Compound & Space group & Functional & Result \\
\hline
GdFeCoSi$_{2}$ & I$\bar{4}$m2, tetragonal & r2SCAN & V$_{zz}$(Co) -1.94 ×10²¹ V/m²; EFG asymmetry parameter η at the Co site 0.00; magnitude of the Co quadrupole coupling constant 19.7 MHz; highest Co NQR frequency 4.22 MHz; V$_{zz}$(Si) 2.88 ×10²¹ V/m²; EFG asymmetry parameter η at the Si site 0.31 \\
Zr3PS3 & I4132 & r2SCAN & V$_{zz}$(Zr) -1.44 ×10²¹ V/m²; EFG asymmetry parameter η at the Zr site 0.39; magnitude of the Zr quadrupole coupling constant 6.12 MHz; highest Zr NQR frequency 1.79 MHz; V$_{zz}$(P) -0.029 ×10²¹ V/m²; EFG asymmetry parameter η at the P site 0.00 \\
PdPtTeO$_{6}$ & P$\bar{3}$1c, trigonal & r2SCAN & V$_{zz}$(Te) 8.23 ×10²¹ V/m²; EFG asymmetry parameter η at the Te site 0.00; V$_{zz}$(O) -15.4 ×10²¹ V/m²; EFG asymmetry parameter η at the O site 0.23; magnitude of the O quadrupole coupling constant 9.54 MHz; highest O NQR frequency 2.83 MHz \\
Y2InN & Cmcm & r2SCAN & V$_{zz}$(In) 9.87 ×10²¹ V/m²; EFG asymmetry parameter η at the In site 0.37; magnitude of the In quadrupole coupling constant 184 MHz; highest In NQR frequency 30.4 MHz; V$_{zz}$(N) -0.97 ×10²¹ V/m²; EFG asymmetry parameter η at the N site 0.12 \\
K2As2Se3S & P1 & r2SCAN+rVV10 & V$_{zz}$(S) 16.3 ×10²¹ V/m²; EFG asymmetry parameter η at the S site 0.15; magnitude of the S quadrupole coupling constant 27.4 MHz; highest S NQR frequency 13.7 MHz \\
Ca$_{3}$Zn$_{4}$Sn$_{4}$ & Immm, orthorhombic & r2SCAN & V$_{zz}$(Zn) 2.33 ×10²¹ V/m²; EFG asymmetry parameter η at the Zn site 0.99; magnitude of the Zn quadrupole coupling constant 6.87 MHz; highest Zn NQR frequency 1.82 MHz \\
HfRuRhZn & Pmmm, orthorhombic & r2SCAN & V$_{zz}$(Hf) 3.89 ×10²¹ V/m²; EFG asymmetry parameter η at the Hf site 0.35; magnitude of the Hf quadrupole coupling constant 317 MHz; highest Hf NQR frequency 67.1 MHz; V$_{zz}$(Ru) -7.39 ×10²¹ V/m²; EFG asymmetry parameter η at the Ru site 0.12 \\
BaSr$_{2}$InO & P4/mmm, tetragonal & r2SCAN+rVV10 & V$_{zz}$(O) -0.88 ×10²¹ V/m²; EFG asymmetry parameter η at the O site 0.99; magnitude of the O quadrupole coupling constant 0.545 MHz; highest O NQR frequency 0.144 MHz \\